First-principles data

At the RPBE on r2SCAN geometries level, dissolved Cd in Ta2N [#162] (rich limits from the elemental reference phases or the onset of spontaneous vacancy formation, neglecting secondary compound phases) (remark: the same calculation in r2SCAN missed its lab check) shows an activation energy for Ta-vacancy-mediated diffusion at equilibrium under Ta-rich conditions, referenced to the most stable site of 5.56 eV and an equilibrium Ea for Ta-vacancy-assisted diffusion from the ground-state site, N-rich of 4.39 eV.

At the r2SCAN level, dissolved Co in TaN [#189] (rich limits from the elemental reference phases or the onset of spontaneous vacancy formation, neglecting secondary compound phases) (remark: this method missed its lab check; may not be converged with the cell's size; this route is in doubt) shows an activation energy for Ta-vacancy-mediated diffusion at equilibrium under Ta-rich conditions, referenced to the most stable site of 6.56 eV and an equilibrium Ea for Ta-vacancy-assisted diffusion from the ground-state site, N-rich of 3.86 eV.

According to optB86b-vdW on r2SCAN geometries, dissolved In in Ta2C [P-3m1] (rich limits set by the pure elements or spontaneous vacancies, ignoring other compounds) (remark: the same calculation in r2SCAN missed its lab check) has an activation energy for Ta-vacancy-mediated diffusion at equilibrium under Ta-rich conditions, referenced to the most stable site of 8.33 eV and an equilibrium Ea for Ta-vacancy-assisted diffusion from the ground-state site, C-rich of 7.33 eV.